DFT (r2SCAN) run on 4H-SiC (P6_3mc), scandium atom occupying a silicon lattice site next to an oxygen atom occupying a carbon lattice site (Sc_Si–O_C), hk pair with h on the C sublattice and k on the Si sublattice, net magnetic moment 1 μB when the charge is 0 and 0 μB when it is -1 (remark: such values missed their lab check) finished: PL band width W(0 K) for hole capture by the -1 state = 0.44 eV
HISS run on alpha-Al2O3 (R-3c), molybdenum at an interstitial site (Mo_i), N↑ − N↓ equivalent to 2 μB at q = +2 and 1 μB at q = +1 (remark: such values missed their lab check) finished: luminescence band width at 0 K for capture of an electron by the defect with charge +2 = 0.76 eV, PL band width W(0 K) for hole capture by the +1 state = 0.77 eV
DD-r²SCAN run on baddeleyite-type HfO2, silicon atom occupying a hafnium lattice site next to a silicon atom occupying a hafnium lattice site (Si_Hf–Si_Hf), total magnetization (μB): 0 for q = -2, 1 for q = -3, metastable minimum for q = -2 (remark: a lower electronic state was found; one charge is never the lowest (negative U); the pair isn't bound at some charges; one vibration describes it poorly; the host also self-traps holes; such values missed their lab check) finished: PL band width W(0 K) for hole capture by the -3 state = 0.41 eV
HISS run on rutile GeO2, rhodium atom occupying a germanium lattice site (Rh_Ge), N↑ − N↓ equivalent to 2 μB at q = +1 and 1 μB at q = 0 (remark: such values missed their lab check) finished: luminescence band width at 0 K for capture of an electron by the defect with charge +1 = 0.58 eV
hybrid DFT (HSE06) run on wurtzite GaN (P6_3mc), missing nitrogen atom next to a beryllium atom occupying a gallium lattice site (v_N–Be_Ga), N↑ − N↓ equivalent to 0 μB at q = +2 and 1 μB at q = +1 (remark: one charge is never the lowest (negative U); such values missed their lab check) finished: luminescence band width at 0 K for capture of an electron by the defect with charge +2 = 0.41 eV